Calculated properties

* tetragonal (P42/nmc) phase of Hf0.5Zr0.5O2 with cation-site Sc on 3.12% of cation sites and anion-site H on 1.56% of anion sites, stress-free, Zr16Hf15ScO63H SQS supercell, one configuration: HSE06 (remark: not checked against measurements) ε∞ (mean) 4.61
* polar orthorhombic ZrO2 (space group Pca2_1) with 3.12% of the cations replaced by Si and 3.12% by Sn, stress-free, Zr30SiSnO64 SQS supercell, one configuration: HSE06 (remark: not checked against measurements) ε∞ (mean) 4.61
* polar orthorhombic (Pca21) Hf0.25Zr0.75O2 with Ti on 6.25% of the cation sites, stress-free, Zr23Hf7Ti2O64 SQS supercell, one configuration: LDA (remark: not checked against measurements) ε∞ (mean) 5.56
* P21/c monoclinic phase of Hf0.5Zr0.5O2 with Sc dopants on 9.38% of cation sites and P co-dopants on 9.38%, stress-free, Hf13Zr13Sc3P3O64 SQS supercell, one configuration: r2SCAN+rVV10 (remark: not checked against measurements) ε∞ (mean) 4.46
* polar orthorhombic HfO2 (space group Pca2_1) with 6.25% of the cations replaced by Ca and 12.5% by Nb, stress-free, Hf26Nb4Ca2O64 SQS supercell, one configuration: HSE06 (remark: not checked against measurements) ε∞ (mean) 4.53
* polar orthorhombic ZrO2 (space group Pca2_1) with 6.25% of the cations replaced by Y and 6.25% by V, stress-free, Zr28Y2V2O64 SQS supercell, one configuration: r2SCAN+rVV10 (remark: not checked against measurements) ε∞ (mean) 5.15
* Al-doped polar orthorhombic Hf0.25Zr0.75O2 (Pca2₁) with Al on 6.25% of cation sites and charge-compensating vacancies on 1.56% of O sites, stress-free, Zr23Hf7Al2O63 SQS supercell, one configuration: r2SCAN+rVV10 (remark: not checked against measurements) ε∞ (mean) 4.87
* polar orthorhombic ZrO2 (space group Pca2_1) with 3.12% of the cations replaced by Ga and 3.12% by V, stress-free, Zr30GaVO64 SQS supercell, one configuration: PBEsol (remark: not checked against measurements) ε∞ (mean) 5.61